Task: estimate the harmonic transition-state theory on rev-vdW-DF2 result for the Langmuir–Hinshelwood step cyclo[C(CHCH)CCHCHCHCH](a) + O(a) → cyclo[C(CHCH)CCCHCHCH](a) + OH(a) over Mo(321) (remark: this method missed its lab check on barriers).
Answer: log10 of the site-normalized forward rate constant in s⁻¹ at unit coverages, 200 °C 2.7, log10 of the site-normalized forward rate constant in s⁻¹ at unit coverages, 300 °C 4.5, log10 of the site-normalized forward rate constant in s⁻¹ at unit coverages, 400 °C 5.8 and log₁₀(k_−1/s⁻¹), reverse step, per site with θ = 1 for each reacting adsorbate, T = 300 °C 2.7

Task: estimate the harmonic transition-state theory on rev-vdW-DF2 result for the reaction Ru(PF3)* → Ru* + PF3* on Ru(0001) precovered with 9.8 O per nm² (1.02 nm² cell) (remark: this method missed its lab check on clean surfaces' barriers; the barrier may be too high, as the path starts above the reactants' lowest state; the saddle has no imaginary mode on a rigid slab).
Answer: log10 of the rate constant of the forward reaction in s⁻¹ at 200 °C -0.7, log10 of the rate constant of the forward reaction in s⁻¹ at 300 °C 1.5 and log10 of the rate constant of the forward reaction in s⁻¹ at 400 °C 3.1